Rh (space group Fm-3m), Ti-H pair (Ti on Rh's site and interstitial H), 108-site supercell, 1.90 Å apart, sharing 3 host neighbours, H beside 3 Rh / DFT (r2SCAN) / change in the relaxation volume on pairing: 1.0 Å³ / largest displacement of a host atom: 0.10 Å / Bader charge of Ti: 1.54 e / shortest Ti-Rh distance: 2.60 Å / displacement of Ti off the lattice site: 0.11 Å / Bader charge of H: -0.23 e
nickel monosilicide (space group #62), interstitial H paired with C sitting off-centre in the Ni vacancy, MnP prototype, 96-site supercell, pair distance 2.71 Å, 1 common host neighbour, C coordinated by 4 Si and 1 Ni, H by 3 Ni and 2 Si / DFT (r2SCAN) / change in the relaxation volume on pairing: 0.3 Å³ / largest displacement of a host atom: 0.63 Å / Bader charge of C: -2.53 e / shortest C-Si distance: 1.89 Å / displacement of C off the lattice site: 0.93 Å / Bader charge of H: -0.31 e